Simulation summary

Ag [Fm-3m] by LDA => incompressibility 135 GPa [measured: bulk modulus 103.6 GPa (fcc, 298 K)]
Zr3GeO8 [C2/m] by vdW-DF2 => incompressibility 170 GPa